DFT results

Calculations on an N dangling bond (backed by two Si) near the interface of SiO2 on Si3N4 (model 2) (2.9 Å into the amorphous Si3N4 from interface 2) with HISS (remark: one site in one model; the same calculation in HSE06 missed its lab check) yield a trap energy ET − EV for the 0/-1 transition, with respect to the a-Si3N4 valence band of 1.67 eV.